{"formula": "Th2CdZnAs2N2", "sg": "#129", "case": "(104) surface plane", "xc": "r²SCAN+rVV10", "semilocal electron affinity [eV]": 3.49, "semilocal ionisation energy [eV]": 4.03}
{"formula": "Rb2NaNbF6", "sg": "I4/mmm", "xc": "r²SCAN, with faces that a learned potential relaxed and DFT didn't", "formation energy of a 5 nm particle, from slabs that a learned potential relaxed and DFT didn't [eV per atom]": -3.022}